First-principles data

## Al2Fe7 [P-3m1], at 6 GPa
r2SCAN+rVV10 results
net spin moment: 1.9 μB/atom

## Ir5Pt3 [P4/mmm]
r2SCAN+rVV10 results
volume: 14 A^3/atom

## Sn2CGe [P-4m2]
HSE06 results
remark: doubtful: it includes the strain energy of another functional's geometry
formation energy from the elements: 0.6 eV atom⁻¹

## ordered WGe0.2Si0.8 [P4/mmm]
PBEsol results
lowest optical-branch frequency at the BZ center (negative for an imaginary mode): 19.15 cm^-1

## In4BAs3Sb2 [Cm]
PET-OMat-S (machine-learned potential) results
formation energy from the elements: 0.0 eV atom⁻¹

## tetragonal barium dioxide, -4.5% biaxial strain in the (110) plane, other dimensions held
HSEsol results
calculated direct band gap: 3.557 eV

## Ag5YBa2S6 [C2/m]
r²SCAN results
lowest optical-branch frequency at the BZ center (negative for an imaginary mode): 31.97 cm^-1
mean high-frequency relative permittivity: 6.449
directionally averaged long-wavelength refractive index: 2.539

## Ga7P2Bi2Sb3 [R3m]
r²SCAN results
formation energy from the elements: -0.2 eV atom⁻¹

## ordered WIn0.5Ga0.5O4 [Imm2], at 6 GPa
PBEsol results
DOS within ~0.4 eV of EF: 0.436 states/eV per atom

## ordered BaZn0.75Cd0.25Sn [Imm2]
HISS results
calculated band-gap energy: 0.0 eV

## ordered CaCuP0.5As0.5 [P-6m2], -1.6% uniaxial strain along [1-100]
PBEsol results
calculated band-gap energy: 0.0 eV

## CdSr2I6 [P-31m]
r2SCAN+D4 results
volume: 43 A^3/atom

## AlPOTeSe2 [P1]
r²SCAN results
remark: without LO-TO splitting
highest phonon wavenumber at q = 0 (without LO–TO splitting): 958 cm^-1

## HgSn3Pb2Se6 [Cm]
HSE06 results
volume: 29 A^3/atom

## SnCuAg [Cc]
HSE06 results
remark: doubtful: it includes the strain energy of another functional's geometry
formation energy from the elements: 0.1 eV atom⁻¹

## SnHgCu2Se2Te2 [Fmm2], +0.5% uniaxial strain along [010]
HSE06 results
remark: doubtful
calculated band-gap energy: 0.2 eV

## InTe [R3m], -4.5% biaxial strain in the (0001) plane, other dimensions held
rev-vdW-DF2 results
strain energy: 34.49 meV per atom
average in-plane normal stress (+ tensile, − compressive): -3.645 GPa

## AlGaMg [I4mm]
r²SCAN results
in-plane ρ0 × λ (⊥ c): 6.401 10⁻¹⁶ Ω m²
ρλ along the c-axis: 8.946 10⁻¹⁶ Ω m²

## Al7Ag [P-1]
HSE06 results
remark: doubtful: it includes the strain energy of another functional's geometry
formation energy from the elements: 0.0 eV atom⁻¹

## α-Ti [P63/mmc], +3% shear strain between [11-20] and [1-100]
MEAM (force field) results
remark: without LO-TO splitting
highest phonon wavenumber at q = 0 (without LO–TO splitting): 257 cm^-1

## Ba6Se3Te2S [C2/m]
revPBE0 results
isotropic shear modulus μ (Hill approximation): 20.25 GPa
Young's modulus E in the Hill approximation: 50.53 GPa
highest Gamma-point phonon wavenumber of the calculated cell: 174.2 cm^-1
mixing energy relative to Ba2SeTe and Ba2SeS in the P4/mmm structure: 1.663 meV per atom
Poisson's ratio (Hill): 0.248
longitudinal wave velocity of the polycrystalline aggregate: 3.559 km s⁻¹

## ZnNiPtTi [I-4m2]
LDA results
remark: doubtful: the average over energy may be far from the value at the Fermi level itself, and can even change the other way
DOS within ~0.2 eV of EF: 0.685 states/eV per atom

## Al2GaAuLa [Imm2]
PBEsol results
longitudinal wave velocity of the polycrystalline aggregate: 4.533 km s⁻¹
transverse elastic wave velocity in the polycrystal: 2.500 km s⁻¹
Debye temperature ΘD from the average sound velocity: 304.1 K

## Mo4Se3 [R-3m]
rVV10 results
calculated band-gap energy: 0.0 eV